DFT results

crystal & space group & case & theory & remark & result \\
\hline
La2PtSi2 & C2/m & (010) surface, 4.3 Å film & GGA-PBEsol & - & surface energy per unit area 1.3 J/m² \\
CaMgF4 & I41md & - & GGA-PBEsol & - & calculated band gap 6.6 eV \\
Al6 Hf1 O12 Sr1 & C2 & neutral vacant O site (Va_O) (site 2 of 6), 40-site supercell, all Δμ = 0 relative to the elemental phases & MACE-MPA-0 (machine-learned potential) & doubtful: it relaxed to a cell whose proportions differ from the given one's by over 8% & defect formation enthalpy ΔHf 6.5 eV \\
Hf3 O8 Sn1 & P2 & vanadium-on-Hf substitution (site 1 of 3), 1 out of 6 & GGA-PBEsol & - & M_tot per cell 1 Bohr magnetons; maximum spin magnetic moment on a single atom 0.778 Bohr magnetons \\
manganese distannide & I4/mcm & Ta-on-Mn substitution (Ta_Mn), 1 out of 8 & HSE & doubtful: it includes the strain energy of another functional's geometry & substitutional energy 0.2 eV \\
(110) Ag4 Au1 Zn4 surface & I4/mmm & d_slab = 12.4 Å & SevenNet-0 (machine-learned potential) & - & surface energy per unit area 0.8 J/m² \\
(112̄0) Cu1 Ru3 Ta2 Ti2 surface & R3m & d_slab = 8.7 Å & GGA-PBEsol & - & calculated band gap 0.0 eV \\
Ti2Ni3Cu & P-3m1 & - & r2SCAN+rVV10 & - & atomic volume 12 Å³/atom \\